formula & symmetry & system & method & result \\
\hline
NbTaGeSi$_3$ & P4mm & (101) surface plane & DFT-PBEsol & surface energy σ 2.20 J/m^2 \\
LiNaK$_4$P$_{18}$ & P1 & - & DFT-r2SCAN & bulk modulus 16 GPa \\